First-principles data

KAgZnSeS in P-1
functional: PET-MAD-S 1.6 (machine-learned potential)
K0: 23 GPa

RbGeSbI6 in P312, #149
functional: GGA-PBEsol
K0: 9 GPa

intermetallic BaCuIn5 in P4/mmm, #123
functional: GGA-PBEsol
K0: 47 GPa

CrGaS3 (chromium gallium sulfide) in Cmc2_1, #36
functional: rVV10
K0: 48 GPa

intermetallic Pd5Ni in P4/mmm, #123
functional: r2SCAN meta-GGA
K0: 185 GPa

intermetallic CaHf2Pt3 in P4/mmm, #123
functional: MACE-MPA-0 (machine-learned potential)
K0: 110 GPa

yttrium orthoniobate in P2/c, #13
functional: GGA-PBEsol
K0: 161 GPa

intermetallic La2Ni in I4/mcm, #140
functional: PET-OMat-S (machine-learned potential)
K0: 42 GPa

TaSi3C4 in R3m
functional: PET-OMAD-S (machine-learned potential)
remark: doubtful: the cell is unstable against strain in DFT
K0: 207 GPa

intermetallic TaRhPtZn in I-4m2, #119
functional: PET-OMat-S (machine-learned potential)
K0: 215 GPa

MgRh2NiC in P4/mmm
functional: HSE06 hybrid DFT
K0: 216 GPa

AuCuSb2 (gold copper antimonide) in Amm2, #38
functional: GGA-PBEsol
K0: 71 GPa